DFT results

Q: What does the Bethe-Salpeter equation (on r2SCAN's bands) give for cadmium bromide (CdBr2) [P-3m1]?
A: The E_b^BSE (lowest singlet exciton) is 0.383 eV, the energy separation from S_1 to the first bright excitonic state is 88 meV, the first bright exciton's total oscillator strength is 0.45 per nm³ and the singlet–triplet exchange splitting of the lowest exciton is 126.2 meV.